compound & symmetry & system & functional & remark & result \\
\hline
amorphous multicomponent oxide with In, Ga and Zn cations in a mole ratio of 2:1:3 & - & Zn atom (bonded to 4 O at 1.93 to 2.00 Å), defect-free, melt-quenched sample 6 & r²SCAN with semicore states & such values missed their lab check; a learned potential made the glass & C_Q (e²qQ/h) of ⁶⁷Zn -19.8 MHz \\
titanium trialuminide (Al$_{3}$Ti) & I4/mmm, No. 139 & free-standing (112) nanofilm (thickness 1.37 nm), D0_22, 6 atomic layers thick, T = 300 K, transport along [11$\bar{1}$], projected onto atomic spheres & r²SCAN & magnetic here, unlike the bulk, perhaps spuriously; functionals differ widely on its moments & layer-resolved ballistic conductance fraction (layer 1 from the top, mixed Al–Ti plane) 20.6 %; layer-resolved ballistic conductance fraction (layer 2 from the top, mixed Al–Ti plane) 15.9 %; layer-resolved ballistic conductance fraction (layer 3 from the top, mixed Al–Ti plane) 13.7 %; layer-resolved ballistic conductance fraction (layer 4 from the top, mixed Al–Ti plane) 13.6 %; layer-resolved ballistic conductance fraction (layer 5 from the top, mixed Al–Ti plane) 15.7 %; layer-resolved ballistic conductance fraction (layer 6 from the top, mixed Al–Ti plane) 20.6 % \\
clean rutile GeO$_{2}$ (110) surface & - & ordered monolayer of the phosphonic acid C12H27O3P (R-PO(OH)2 → RPO3H* + H*, R = dodecyl, H* on a surface anion), 3-molecule cell, 4.2 molecules/nm² & BEEF-vdW on rev-vdW-DF2 geometries & this kind of calculation missed its lab check; sensitive to the slab's thickness; such changes were mostly too negative; not every molecule is bonded to the surface; a proton has passed between the heads, so the equation gives their average form & work function shift ΔΦ on coating (vacuum-level step, excluding band bending) -1.98 eV \\
hafnium(IV) oxide (HfO$_{2}$) & Pca2$_{1}$, No. 29 & ($\mathrm{Ta_{Hf}}$–$\mathrm{Y_{Hf}}$) defect complex, charge +1, spin 1/2, about C1 symmetry, nucleus: Hf with 7 O at 2.08 to 2.25 Å, 2.11 Å from the atom with the most spin & HSE & the electron may be partly the host's own & spin density integrated over the atom's Voronoi cell -0.011 electrons; N$_{s}$↑ − N$_{s}$↓ in the atom's PAW sphere -0.001 electrons; l = 1 component of the spin population in the atom's PAW sphere -0.001 electrons; d-orbital spin population in the atom's PAW sphere -0.010 electrons \\
second intermediate in the aqueous cleavage of the Si-N bond of Si(NH2)2-NH in the ring Si(NH2)2NH(SiH2NH)3 (a cluster model of silicon nitride) by acid hydrolysis with H3O⁺ & - & 3 further explicit waters, etchant at 1 mol/L, associative path; at this point: adduct & B3LYP-D4/C-PCM & - & length of the Si–N bond to the leaving group 1.756 angstrom; d(Si–O) of the new bond 1.792 angstrom; ∠(new bond, bond to LG) 88 deg \\
aqueous cleavage of the Si-N bond of Si(OSiH3)3-NHSiH3 (a cluster model of silicon oxynitride) by HO2⁻ (keeping its O-O bond) & - & associative attack at 1 molar etchant, with 3 more water molecules included explicitly & r²SCAN-D4/SMD//B3LYP-D4 & this method missed its lab check; the change with temperature is unreliable; ωB97M-V's Si-N barriers are far below those from measured etch rates & log10 k (Eyring, per bond, k in s⁻¹, 80 °C, 1 M etchant) 7.3 \\
Ru(0001)-(2×2)-O (hcp hollow, 1/4 ML) & - & band of the in-plane vibration of H bonded to three Ru (the higher in wavenumber of 2 such; one mode per cell) at the reacting site after the step RuCp2 → C10H9Ru* + H* (RuCp2 dissociates at a C-H bond of a ring), lateral cell size 1.0 nm² & r²SCAN+rVV10 & such values missed their lab check in r2SCAN+rVV10; the product may have lower forms & band position (harmonic approximation) 921 cm-1; harmonic band position after H → D exchange 652 cm-1 \\
Zr-substituted 2H-MoS$_{2}$ (P63/mmc, 4.17% of Mo replaced, N_Zr = 7.7×10²⁰ cm⁻³) & - & bulk layered material, ordered neutral dopants, lattice constants fixed at pristine r2SCAN+rVV10 values, SOC neglected & HSE06 on r²SCAN+rVV10 geometries & not checked against measurements; the valence band edge is ill-defined & energy shift upon doping of the lowest component of the split valence band maximum -0.643 eV; spectral weight w of the lowest-lying state split from the VB edge 16 %; doping shift ΔE$_{v}$ of the second-lowest-energy component of the split VB edge 0.258 eV; spectral weight w of the second-lowest-lying state split from the VB edge 81 % \\
amorphous multicomponent oxide with In, Ga and Zn cations in a mole ratio of 1:4:1 & - & O atom (bonded to 1 In, 2 Ga and 1 Zn; 3.78 Å from the defect) at interstitial H (charge +1; as a hydroxyl; nearest metals Ga at 2.3 Å, Ga at 2.4 Å, Zn at 2.5 Å, Zn at 2.6 Å and Ga at 3.1 Å) & r²SCAN & such values missed their lab check; a learned potential made the glass & C_Q(¹⁷O) -4.45 MHz; electric-field-gradient (EFG) asymmetry η 0.46 \\
bond-breaking step N$_{2}$O* → NO* + N* on chlorine-precovered rhodium (111), 6.0 Cl nm⁻² & - & simulation cell of 1.01 nm² in the surface plane & rev-vdW-DF2 & this method missed its lab check on clean surfaces' barriers; the barrier may be too high, as the path starts above the reactants' lowest state & intrinsic activation energy of the surface step, from the adsorbed reactant 0.65 eV; reverse barrier referenced to the products adsorbed separately 1.64 eV; transition-state energy referenced to the vapour-phase reactant 0.13 eV; ΔE$_{a}$,app (covered − clean), with gas-phase reference states 0.53 eV \\
interstitial nitrogen near the interface of SiO$_{2}$ on Si$_{3}$N$_{4}$ & - & d = 1.1 Å into a-SiO$_{2}$ (interface 2), coordination 1 N + 1 Si for charge +1 and 3 Si for charge -3 & HSE & one site in one model; a metastable level; includes a wider rearrangement of the stack; the defect moves or rebonds away from this site; not converged with the cell's size; this method missed its lab check & thermodynamic transition level ε(-1/-2) relative to the valence band maximum of amorphous Si$_{3}$N$_{4}$ 3.35 eV; depth of the (-1/-2) defect level below the conduction band edge of amorphous Si$_{3}$N$_{4}$ 1.09 eV; thermodynamic transition level ε(-1/-2) relative to the valence band maximum of amorphous SiO$_{2}$ 5.68 eV; depth of the (-1/-2) defect level below the conduction band edge of amorphous SiO$_{2}$ 1.79 eV \\
GeO$_{2}$-covered Ge(001) & - & Ge atom (bonded to 3 Ge at 2.46 to 2.52 Å; 0.0 Å from the defect's centre; 0.6 Å into the Ge from the interface) at a Ge dangling bond (backed by three Ge) (charge -1; 0.6 Å into the Ge from the interface) in a stack & PBEsol ΔSCF on HSE06 geometries & atoms' shifts narrowly missed their lab check; one small model of the interface & Ge 2p core-level shift relative to the mean binding energy inside defect-free Ge -0.93 eV; initial-state term of the Ge 2p XPS chemical shift, measured from the mean peak position within the Ge layer of the defect-free model -0.97 eV; Ge 2p XPS shift, screening part (ref. average peak position inside defect-free germanium) 0.04 eV \\
normal Si-O bond in the near-interface region of SiO$_{2}$ on Si-strained Si$_{0.5}$Ge$_{0.5}$(001) & - & 0.8 Å into the amorphous SiO2 from interface 1, total charge 0, reaction: among the atoms of Si-O + H2O, a step that breaks O-H and forms Si-O, Si-O and O-H & r²SCAN & one path at one site in one model; not checked against measurements & energy of the final state relative to the initial state 1.35 eV \\
hydroxylated m-ZrO$_{2}$($\bar{1}$11) at a bridging OH coverage of 4.5 nm⁻² & - & F atom (bonded to Si) of intact adsorbed SiF4, adsorption density 0.75 nm⁻² & HSE06 ΔSCF on r²SCAN+rVV10 geometries & its lab check passed, but had no case like this; a bond of the surface opens & BE(F 1s) relative to E$_{vac}$ of the surface prior to adsorption (single-line experimental calibration) 690.03 eV \\
the reaction 7 Al(CH3CH(CH2)CH3)3(g) + Zr(N(CH3)2)4(g) → ZrAl3(s) + 4 Al(CH3CH(CH2)CH3)2(N(CH3)2)(g) + 13 CH3C(CH2)CH3(g) + 13/2 H2(g) & - & - & r²SCAN+rVV10//rev-vdW-DF2 & this method missed its lab check, putting depositions too far uphill & ΔE$_{elec}$ of reaction 8.35 eV; reaction free energy at 200 °C with each gas at 1 bar -4.01 eV; reaction free energy at 300 °C with each gas at 1 bar -6.22 eV; reaction free energy at 400 °C with each gas at 1 bar -8.43 eV \\
one Se atom on free-standing monolayer h-BN with a four-vacancy pore of one removed N and its three neighbours, its 6 rim atoms exchanged for O & - & - & rev-vdW-DF2 on r²SCAN+rVV10 geometries & r2SCAN+rVV10 missed the one such barrier measured; the atom probably desorbs more easily than it passes; partly strain, at r2SCAN+rVV10's lattice constant & ΔE‡ for passage through the sheet (from the landing site) 1.30 eV \\
SiOCN glass (H atomic fraction 11%, model stoichiometry Si$_{40}$O$_{40}$N$_{18}$C$_{10}$H$_{14}$) & - & reaction Si-O + H2S → Si-SH + H-O of one molecule with one Si-O bond, at one 1.68 Å bond picked for a low product, with the attacked Si bonded to 2 O, 1 N and 1 C, and the leaving O to 2 Si at an angle of 153° to the bond & PBE0-D3(BJ) on r²SCAN+rVV10 geometries & not checked against measurements; the glass is a bond-switching model & energy of the molecular precursor state relative to the gas-phase molecule plus the empty glass -0.66 eV \\
α-cristobalite SiO2(101) with 4.9 single silanols per nm² & - & band of the bend of OH bonded to Si (the lower in wavenumber of 2 such; one mode per cell) at the reacting site after the step O-H* + SiMe3(NEt2) → O-SiMe2(NEt2)* + CH4, 1.6 nm² cell & r²SCAN+rVV10 & not checked against measurements; the product may have lower forms & surface-normal component of the infrared intensity per cell 23 km/mol \\
Si–C bond cleavage by H$_{3}$PO$_{4}$ in the low-k organosilicate cluster model Si(OH)F$_{2}$-CH$_{3}$ in aqueous solution & - & associative attack at 1 molar etchant, with 3 more water molecules included explicitly & ωB97M-V/C-PCM//B3LYP-D4 & this method missed its lab check; the change with temperature is unreliable & log10 k (Eyring, per bond, k in s⁻¹, 80 °C, 1 M etchant) -14.0; log10 k (Eyring, per bond, k in s⁻¹, 160 °C, 1 M etchant) -11.1 \\
HCOO adsorbed on Mo(110) precovered with 2.3 (EtCp) per nm² & - & 1.75 nm² cell & rev-vdW-DF2 & this method missed its lab check on clean surfaces; the clean surface's cell may differ in width & adsorption energy relative to that on the clean surface (positive = destabilized) 0.07 eV \\
elemental silicon (Si) & - & ($\mathrm{Se_{Si}}$–$\mathrm{Zn_{Si}}$) defect complex, μ$_{tot}$(q = +1) = 1 μB, μ$_{tot}$(q = 0) = 0 μB & HISS & such values missed their lab check & 0 K emission peak width (FWHM) for capture of a CBM electron by the +1 charge state 0.18 eV \\
Ge(111):H, one H on each top Ge atom, after substituting Br for 7.2 H per nm² & - & removal of one surface atom as GeBr(g), lateral cell area of 1.25 nm² & RPBE//r²SCAN+rVV10 & not checked against measurements; an upper bound & removal energy of the most easily removed site found, with surface species providing any ligands 2.56 eV \\
Si–O bond cleavage by HF in the low-k organosilicate cluster model Si(CH$_{3}$)F$_{2}$-OSiH$_{3}$ in aqueous solution & - & associative attack at 1 molar etchant, with 3 more water molecules included explicitly & DLPNO-CCSD(T)/CBS//B3LYP-D4 plus ωB97M-V/SMD solvation & this method missed its lab check; the change with temperature is unreliable & log10 k (Eyring, per bond, k in s⁻¹, 80 °C, 1 M etchant) 1.9 \\
amorphous multicomponent oxide with In, Ga and Zn cations in a mole ratio of 5:1:6 & - & O atom (neighbours Zn at 1.94 Å (which has 3 O), Zn at 1.97 Å (4 O), Zn at 1.99 Å (3 O), Zn at 2.03 Å (4 O); 2.61 Å from the defect) at an O vacancy (charge 0; the missing O was bonded to 2 In and 2 Zn; nearest metals In at 1.7 Å, Zn at 1.7 Å, In at 2.4 Å, Zn at 2.7 Å and Zn at 3.1 Å), spectral broadening 1 eV, measured ZnO peak used as the energy calibration standard & LAK with a full core hole on r²SCAN geometries & not checked against measurements; a learned potential made the glass & O K-edge XANES peak height (absolute cross section, peak 1 of 3) 1.07 Mb; cross section at the 2nd of 3 maxima in the O K-edge NEXAFS 0.78 Mb; O K-edge absorption cross section at the 3rd of 3 peaks 0.38 Mb \\
amorphous gallium zinc oxide with an atomic Ga:Zn ratio of 5:1 & - & O atom (neighbours Ga at 1.84 Å (which has 4 O), Ga at 1.87 Å (4 O), Ga at 1.88 Å (5 O); 1.93 Å from the defect) at an O vacancy (charge +2; the missing O was bonded to 3 Ga; nearest metals Ga at 2.0 Å, Ga at 2.1 Å, Ga at 2.7 Å, Ga at 2.9 Å and Ga at 3.3 Å) & LAK on r²SCAN geometries & such values missed their lab check; a learned potential made the glass; includes a lasting rearrangement of the glass & C_Q(¹⁷O) 4.85 MHz; electric-field-gradient (EFG) asymmetry η 0.52 \\
gas-phase reaction SnCl$_{2}$ + CH$_{3}$SH → Sn(CH$_{3}$S)Cl + HCl & - & - & ωB97M-V//ωB97X-D3(BJ) & - & Eckart tunneling correction factor for the highest transition state at 100 °C 1; Eckart tunneling correction factor for the highest transition state at 200 °C 1; Eckart tunneling correction factor for the highest transition state at 300 °C 1; Eckart tunneling correction factor for the highest transition state at 400 °C 1 \\
diffusion of the pair of substitutional Zn and a vacancy on Al sites in bulk Al3Sc & - & - & r²SCAN & this method missed its lab check & energy barrier for migration 1.08 eV \\
the reaction cyclo[CH2CH2CHCHCH]* → CpH* + H* on Si/Ti-terminated Ti5Si3(0001) & - & - & RPBE//rev-vdW-DF2 & the program warned about an electronic state & intrinsic activation energy of the surface step, from the adsorbed reactant 0.81 eV \\
CO* → C* + O* on Hf/N-terminated HfN(100) & - & - & rev-vdW-DF2 & not checked against measurements & ΔE$_{rxn}$ (species adsorbed separately) -0.11 eV \\
gas-phase ligand exchange Ir(Me-amd)(CO)2 + Si2H6 → IrH(CO)2 + CH3NC(CH3)N(CH3)SiH2SiH3 & - & Me-amd: N,N'-dimethylacetamidinate & transition-state theory with Eckart tunneling on ωB97M-V//ωB97X-D3(BJ) & not checked against measurements & log10 of the high-pressure-limit rate constant (cm³ molecule⁻¹ s⁻¹) at 100 °C -24.6; log10 of the high-pressure-limit rate constant (cm³ molecule⁻¹ s⁻¹) at 200 °C -21.2; log10 of the high-pressure-limit rate constant (cm³ molecule⁻¹ s⁻¹) at 300 °C -19.9; log10 of the high-pressure-limit rate constant (cm³ molecule⁻¹ s⁻¹) at 400 °C -19.2 \\
amorphous gallium zinc oxide with an atomic Ga:Zn ratio of 2:1 & - & O atom (bonded to 2 Ga and 1 Zn; 3.00 Å from the defect) at interstitial H (charge -1; as H on metal; nearest metals Ga at 1.6 Å, Zn at 2.1 Å, Ga at 2.3 Å, Ga at 2.9 Å and Ga at 3.1 Å) & r²SCAN & such values missed their lab check; a learned potential made the glass; usually not the lowest form at this charge; includes a lasting rearrangement of the glass & C_Q(¹⁷O) 4.43 MHz; electric-field-gradient (EFG) asymmetry η 0.29 \\
amorphous phase of ZrSiO$_{4}$ & - & one Ne atom, at one cell's bottleneck, in a ring of 3 Zr, 2 Si and 5 O atoms, centred 1.99 Å from the nearest atom of the undisturbed glass, closest contact Ne to O 2.25 Å & r²SCAN+rVV10 & not checked against measurements; a learned potential made the glass & permeation barrier (highest point on the lowest-barrier path through the glass, relative to the free gas) 1.58 eV; diffusion activation energy E$_{D}$ (maximum along the most favourable pathway through the glass, measured from the most stable site) 1.61 eV; ZPE correction to the permeation barrier 0.05 eV \\